1. ordered Ge0.5Si2.5N4 [Pm], (010) biaxial strain, ε = +0.8%: MACE-MPA-0 (machine-learned potential) strain energy per atom 2.138 meV per atom, direction-averaged in-plane stress σ_ip (positive for tension) 3.901 GPa
2. β-carborundum, (001) biaxial strain, ε = -1%: PBE+D3(BJ) strain energy per atom 2.892 meV per atom, direction-averaged in-plane stress σ_ip (positive for tension) -4.479 GPa
3. ordered AlAs0.5P0.5 [P-4m2], under uniaxial strain of -1.5% in the [110] direction, other dimensions fixed: DFT (PBE) strain energy per atom 1.869 meV per atom, σ (uniaxial, tension positive) -1.744 GPa
4. BaSrHf2O6 [I-42m], +1% biaxial strain in the (110) plane: DFT (PBE) strain energy per atom 2.906 meV per atom, direction-averaged in-plane stress σ_ip (positive for tension) 3.343 GPa
5. Al1 As1 Ga2 P2 [P3m1], uniaxial strain ε = -2% along [1-100]: GFN1-xTB (tight binding) strain energy per atom 2.480 meV per atom, σ (uniaxial, tension positive) -1.841 GPa
6. As1 Cl2 Fe4 P1 [P4mm], (001) biaxial strain, ε = +2%: PBE+D3(BJ) (remark: doubtful) strain energy per atom 5.999 meV per atom
7. MnFe2Ni3 intermetallic [P4/mmm], (001) biaxial strain, ε = +0.5%: MEAM (force field) strain energy per atom 0.551 meV per atom, direction-averaged in-plane stress σ_ip (positive for tension) 1.510 GPa
8. InGaAl2O6 [R3], -1% biaxial strain in the (0001) plane: DFT (PBE) strain energy per atom 3.064 meV per atom, direction-averaged in-plane stress σ_ip (positive for tension) -4.587 GPa
9. ordered Al0.75Ga0.25P [Cm], uniaxial strain ε = +3.6% along [010]: GFN1-xTB (tight binding) strain energy per atom 8.128 meV per atom, σ (uniaxial, tension positive) 3.249 GPa
10. ordered Ge0.125Si0.875 [R3m], (0001) biaxial strain, ε = -0.75%: Tersoff (force field) strain energy per atom 1.527 meV per atom, direction-averaged in-plane stress σ_ip (positive for tension) -1.614 GPa
11. Sr2ZnMoO6 (strontium zinc molybdenum oxide) [Fm-3m], under uniaxial strain of +2% in the [001] direction, other dimensions fixed: DFT-LDA strain energy per atom 3.282 meV per atom, σ (uniaxial, tension positive) 4.541 GPa
12. NbMo5N6 (niobium molybdenum nitride) [C2/m], uniaxial strain ε = -1.5% along [001]: PET-OMat-S (machine-learned potential) strain energy per atom 4.339 meV per atom, σ (uniaxial, tension positive) -9.157 GPa